First-principles data

DFT (PBEsol) predicts that randomly placed Mg atoms on Al sites in Al3Sc [Pm-3m] (12.0 per 100 lattice sites, or 16% of the Al sites) has a minimum Mg–Mg nearest-neighbor distance of 2.92 Å, a closest Mg···Sc contact of 2.87 Å, a closest Mg···Al contact of 2.87 Å, a minimum Sc–Sc nearest-neighbor distance of 3.95 Å, a closest Sc···Al contact of 2.81 Å and a minimum Al–Al nearest-neighbor distance of 2.84 Å.